Calculated properties

Task: estimate the r²SCAN+rVV10 result for a 4-atom Al cluster on Al(111) (lowest flat-lying form).
Answer: shortest Al-Al internuclear distance in the cluster 2.68 Å, shortest distance to a surface Al atom 2.67 Å, Hirshfeld net spin population N↑ − N↓ of the cluster 0.0 μ_B and E_adh (vs. isolated cluster at its as-adsorbed geometry, positive if bound) 6.79 eV

Q: What does GGA-PBEsol give for 3-atom aluminum cluster on the (111) surface of rhodium (lowest flat-lying form)?
A: The shortest Al-Al internuclear distance in the cluster is 2.79 Å, the shortest distance to a surface Rh atom is 2.40 Å, the net atomic charge summed over the cluster, Bader method is 3.49 e, the Hirshfeld net spin population N↑ − N↓ of the cluster is 0.0 μ_B and the E_adh (vs. isolated cluster at its as-adsorbed geometry, positive if bound) is 10.64 eV.

Q: What does r²SCAN+rVV10 give for a 6-atom Al cluster on Pt(111) (lowest heaped or upright form)?
A: The shortest Al-Al internuclear distance in the cluster is 2.61 Å, the shortest distance to a surface Pt atom is 2.37 Å, the net atomic charge summed over the cluster, Bader method is 6.73 e, the Hirshfeld net spin population N↑ − N↓ of the cluster is 0.4 μ_B and the E_adh (vs. isolated cluster at its as-adsorbed geometry, positive if bound) is 19.27 eV.

Q: What does r²SCAN+rVV10 give for 6-atom aluminum cluster on the (110) surface of tungsten (lowest heaped or upright form)?
A: The shortest Al-Al internuclear distance in the cluster is 2.53 Å, the shortest distance to a surface W atom is 2.52 Å, the Hirshfeld net spin population N↑ − N↓ of the cluster is 0.0 μ_B and the E_adh (vs. isolated cluster at its as-adsorbed geometry, positive if bound) is 15.32 eV.

Q: What does r²SCAN+rVV10 give for Al_3 supported on non-terminated Si(100) with a p(2×2) buckled-dimer structure (lowest heaped or upright form)?
A: The shortest Al-Al internuclear distance in the cluster is 2.64 Å, the shortest distance to a surface Si atom is 2.49 Å, the net atomic charge summed over the cluster, Bader method is 2.16 e, the Hirshfeld net spin population N↑ − N↓ of the cluster is 0.5 μ_B and the E_adh (vs. isolated cluster at its as-adsorbed geometry, positive if bound) is 5.85 eV.

Task: estimate the r²SCAN+rVV10 result for 3-atom aluminum cluster on the (0001) surface of ruthenium (lowest flat-lying form).
Answer: shortest Al-Al internuclear distance in the cluster 2.73 Å, shortest distance to a surface Ru atom 2.50 Å, net atomic charge summed over the cluster, Bader method 3.39 e, Hirshfeld net spin population N↑ − N↓ of the cluster 0.0 μ_B and E_adh (vs. isolated cluster at its as-adsorbed geometry, positive if bound) 10.01 eV

Q: What does r²SCAN+rVV10 give for a 5-atom Al cluster on TiN(111), with a full layer of O in the places of the next N (lowest flat-lying form) (remark: an idealized termination; the flat form isn't level)?
A: The shortest Al-Al internuclear distance in the cluster is 2.54 Å, the shortest distance to a surface O atom is 1.82 Å, the Hirshfeld net spin population N↑ − N↓ of the cluster is 0.0 μ_B and the E_adh (vs. isolated cluster at its as-adsorbed geometry, positive if bound) is 10.35 eV.

Task: estimate the r²SCAN+rVV10 result for Al_3 cluster supported on a WSe2 monolayer (lowest heaped or upright form).
Answer: shortest Al-Al internuclear distance in the cluster 2.51 Å, shortest distance to a surface Se atom 2.60 Å, net atomic charge summed over the cluster, Bader method 0.57 e, Hirshfeld net spin population N↑ − N↓ of the cluster 0.7 μ_B and E_adh (vs. isolated cluster at its as-adsorbed geometry, positive if bound) 0.85 eV

Task: estimate the r²SCAN+rVV10 result for a cluster of 3 Al atoms on graphene (lowest heaped or upright form).
Answer: shortest Al-Al internuclear distance in the cluster 2.50 Å, shortest distance to a surface C atom 3.34 Å, net atomic charge summed over the cluster, Bader method 0.07 e, Hirshfeld net spin population N↑ − N↓ of the cluster 0.8 μ_B and E_adh (vs. isolated cluster at its as-adsorbed geometry, positive if bound) 0.37 eV

Task: estimate the r²SCAN+rVV10 result for a 6-atom Al cluster on the bare m-HfO2(-111) surface (lowest flat-lying form) (remark: the flat form isn't level).
Answer: shortest Al-Al internuclear distance in the cluster 2.47 Å, shortest distance to a surface O atom 1.79 Å, Hirshfeld net spin population N↑ − N↓ of the cluster 0.0 μ_B and E_adh (vs. isolated cluster at its as-adsorbed geometry, positive if bound) 6.57 eV

Task: estimate the r²SCAN+rVV10 result for a 6-atom Al cluster on a free monolayer of MoS2, with one top S in 16 missing (lowest flat-lying form) (remark: the flat form isn't level).
Answer: shortest Al-Al internuclear distance in the cluster 2.53 Å, shortest distance to a surface S atom 2.40 Å, Hirshfeld net spin population N↑ − N↓ of the cluster 0.0 μ_B and E_adh (vs. isolated cluster at its as-adsorbed geometry, positive if bound) 5.47 eV

Task: estimate the GGA-PBEsol result for Al_5 on bare β-Mo2N-type tetragonal W2N(001) (lowest heaped or upright form) (remark: the surface is metastable, as it has a lower form).
Answer: shortest Al-Al internuclear distance in the cluster 2.55 Å, shortest distance to a surface N atom 1.98 Å, net atomic charge summed over the cluster, Bader method 2.74 e, Hirshfeld net spin population N↑ − N↓ of the cluster 0.0 μ_B and E_adh (vs. isolated cluster at its as-adsorbed geometry, positive if bound) 13.11 eV

Q: What does r²SCAN+rVV10 give for 2-atom aluminum cluster on the (110) surface of molybdenum (lowest flat-lying form)?
A: The shortest Al-Al internuclear distance in the cluster is 2.68 Å, the shortest distance to a surface Mo atom is 2.55 Å, the net atomic charge summed over the cluster, Bader method is 1.01 e, the Hirshfeld net spin population N↑ − N↓ of the cluster is 0.0 μ_B and the E_adh (vs. isolated cluster at its as-adsorbed geometry, positive if bound) is 7.15 eV.

Q: What does r²SCAN+rVV10 give for a 5-atom Al cluster on the bare MgO(100) surface (lowest flat-lying form)?
A: The shortest Al-Al internuclear distance in the cluster is 2.71 Å, the shortest distance to a surface O atom is 1.96 Å, the net atomic charge summed over the cluster, Bader method is 0.51 e, the Hirshfeld net spin population N↑ − N↓ of the cluster is 0.6 μ_B and the E_adh (vs. isolated cluster at its as-adsorbed geometry, positive if bound) is 4.77 eV.

Task: estimate the r²SCAN+rVV10 result for Al_6 supported on non-terminated Ge(100) with a p(2×2) buckled-dimer structure (lowest flat-lying form) (remark: may include a change of the surface itself; the flat form isn't level).
Answer: shortest Al-Al internuclear distance in the cluster 2.51 Å, shortest distance to a surface Ge atom 2.42 Å, net atomic charge summed over the cluster, Bader method 4.40 e, Hirshfeld net spin population N↑ − N↓ of the cluster 0.0 μ_B and E_adh (vs. isolated cluster at its as-adsorbed geometry, positive if bound) 11.64 eV

Task: estimate the GGA-PBEsol result for the clean distorted cubic TaN(100) surface with an adsorbed Al_5 cluster (lowest flat-lying form) (remark: a soft, vacancy-free slab, unlike the real crystal).
Answer: shortest Al-Al internuclear distance in the cluster 2.88 Å, shortest distance to a surface N atom 1.97 Å, net atomic charge summed over the cluster, Bader method 2.45 e, Hirshfeld net spin population N↑ − N↓ of the cluster 0.0 μ_B and E_adh (vs. isolated cluster at its as-adsorbed geometry, positive if bound) 11.34 eV